Calculated properties

LiB5C [P212121]
functional: r2SCAN+rVV10
D_calc: 1.84 g cm⁻³
E_compound − E_competing phases: 186 meV atom⁻¹
crystal binding energy relative to isolated atoms: 5.94 eV/atom

La2NiH6 [Fm-3m]
functional: r²SCAN
D_calc: 5.73 g cm⁻³
crystal binding energy relative to isolated atoms: 3.49 eV/atom
total density of states (TDOS) at EF: 0.091 per eV per atom